Simulation summary

monoclinic HfO2 [P21/c], La on Hf's site next to interstitial H, charge -1, spin 1/2, about C1 symmetry, nucleus: Hf with 7 O at 2.05 to 2.26 Å, 3.46 Å from the atom with the most spin by PBEsol on HSE06 geometries (remark: hardly checked against measurements for such a metal; this charge is never the stable one; the orbital term is left out, and may be large; the isotropic part lacks core polarization) -> A_iso(¹⁷⁷Hf) 11.4 MHz, dipolar ¹⁷⁷Hf hyperfine coupling constant T (A∥ = a_iso + 2T) -0.59 MHz